Simulation summary

Compound & Symmetry & System & Theory & Result \\
\hline
(100)-oriented NaCl-type scandium phosphide surface & - & - & RPBE & Ead of H using RPBE 0.68 eV; ΔE_ads(CO) at the RPBE level -0.36 eV; RPBE-calculated ΔE_ads(H) − ΔE_ads(CO) 1.04 eV \\
RhTi3Se6 & R-3 & (11-23) surface & RPBE & Ead of H using RPBE -0.10 eV \\
NiIrAs2Se2 & Pc & (100) surface, slab: large & RPBE & Ead of H using RPBE -0.09 eV; Ead of S using RPBE 0.67 eV; RPBE adsorption energy of H relative to that of S -0.76 eV \\
(001)-oriented tetragonal Ni11Ru11Al20Te2 surface & P-4m2, tetragonal & slab: large & RPBE & Ead of H using RPBE 0.20 eV; ΔE_ads(OOH) at the RPBE level 4.53 eV; RPBE-calculated ΔE_ads(H) − ΔE_ads(OOH) -4.33 eV \\
Heusler Co2FeGe & Fm-3m & (110) surface, slab: large & RPBE & Ead of H using RPBE -0.56 eV; Ead of Cl using RPBE -1.18 eV; RPBE adsorption energy of H relative to that of Cl 0.62 eV \\
(131)-oriented orthorhombic Pd5Sn surface & Cmmm, orthorhombic & slab: large & RPBE & Ead of H using RPBE -0.38 eV; Ead of S using RPBE -1.10 eV; RPBE adsorption energy of H relative to that of S 0.72 eV \\
(102)-oriented famatinite-type Cu3AsSe4 surface & - & - & RPBE & Ead of H using RPBE -0.17 eV; Ead of S using RPBE 0.42 eV; RPBE adsorption energy of H relative to that of S -0.59 eV \\
(114)-oriented tetragonal RuZn3 surface & I4/mmm, tetragonal & - & RPBE & Ead of H using RPBE -0.49 eV; Ead of S using RPBE -1.19 eV; RPBE adsorption energy of H relative to that of S 0.70 eV \\
(100)-oriented tetragonal LiTiO2 surface & I41/amd, tetragonal & slab: large & RPBE & Ead of H using RPBE -0.18 eV \\
(001)-oriented orthorhombic Nb3Ga2B4 surface & Immm, orthorhombic & slab: large & RPBE & Ead of H using RPBE -0.23 eV \\
(0001)-oriented rhombohedral Pt2Nb14N13 surface & R-3m, rhombohedral & slab: large & RPBE & Ead of H using RPBE -0.03 eV; ΔE_ads(OH) at the RPBE level 0.52 eV; RPBE-calculated ΔE_ads(H) − ΔE_ads(OH) -0.55 eV \\
(100)-oriented monoclinic Au2GeP3 surface & P2/c, monoclinic & slab: large & RPBE & Ead of H using RPBE -0.25 eV; Ead of Cl using RPBE -0.15 eV; RPBE adsorption energy of H relative to that of Cl -0.10 eV \\
(001)-oriented tetragonal Nb3Mo3Hg surface & P4/nmm, tetragonal & - & RPBE & Ead of H using RPBE 0.59 eV; ΔE_ads(OH) at the RPBE level 0.60 eV; RPBE-calculated ΔE_ads(H) − ΔE_ads(OH) -0.01 eV \\
(111)-oriented cubic ruthenium monophosphide surface & P213, cubic & - & RPBE & Ead of H using RPBE -0.53 eV \\
(110)-oriented cubic TaW surface & Fd-3m, cubic & - & RPBE & Ead of H using RPBE -0.79 eV \\
Ni2GeSi & Pmn21 & (101) surface, slab: large & RPBE & Ead of H using RPBE -0.46 eV; Ead of S using RPBE -0.88 eV; RPBE adsorption energy of H relative to that of S 0.42 eV \\